DFT results

calcium tin oxide (Ca2Sn3O8) (C2/m) was studied in r2SCAN meta-GGA, where its bulk modulus equals 122 GPa.